First-principles data

CrScFeYN4 [Cm, #8] / DFT-r2SCAN / formation enthalpy -1.24 eV per atom
Ca2Au2O3 [Pmm2] / DFT-r2SCAN / formation enthalpy -1.87 eV per atom
MnAg2Se3S [P21, #4] / r2SCAN+rVV10 / formation enthalpy -0.22 eV per atom
HfCu2 [P63/mmc], no spin / DFT-r2SCAN / formation enthalpy -0.10 eV per atom
BiY3O6 [Cmc21, #36] / r2SCAN+rVV10 / formation enthalpy -3.20 eV per atom
Ni9CuO10 [P-1, #2] / r2SCAN+U / formation enthalpy -1.17 eV per atom
GaIrCr [P-62m, #189] / DFT-r2SCAN / formation enthalpy -0.34 eV per atom
CdBeO2 [Pca21], no spin / DFT-r2SCAN / formation enthalpy -2.08 eV per atom
AgRuO5P [Pnna, #52] / HSE06+D3 / formation enthalpy -1.41 eV per atom
Ge2WO5 [Immm, #71] / DFT-r2SCAN / formation enthalpy -1.58 eV per atom
Mo2TiN4 [Cm, #8] / DFT-r2SCAN / formation enthalpy -0.98 eV per atom
superfluorous phase B (Mg10Si3O14F4) / DFT-r2SCAN / formation enthalpy -3.19 eV per atom
Cu2NiHfO6 [R3] / r2SCAN+U / formation enthalpy -1.59 eV per atom
MnScCrTe4 [Imma] / r2SCAN+rVV10 / formation enthalpy -0.81 eV per atom
VPO5 [P21/m, #11] / DFT-r2SCAN / formation enthalpy -2.27 eV per atom [experimental value: VPO5 (phase not stated): formation enthalpy = -1658.5 kJ/mol (298 K)]
HgNiSe2 [P63/m] / r2SCAN+rVV10 / formation enthalpy -0.10 eV per atom